Computed values

| crystal | symmetry | case | theory | remark | principal ²⁷Al hyperfine value (smallest in size) [MHz] | principal ²⁷Al hyperfine value (middle in size) [MHz] | principal ²⁷Al hyperfine value (largest in size) [MHz] |
|---|---|---|---|---|---|---|---|
| wurtzite AlN | P63mc | Hf on Al's site next to Zn on Al's site, charge +1, spin 1/2, about Cs symmetry, nucleus: Al with 4 N at 1.87 to 1.90 Å, 1.9 Å from the atom with the most spin | DFT-HSE06 | the isotropic part lacks core polarization | -22.5 | -25.4 | -26.1 |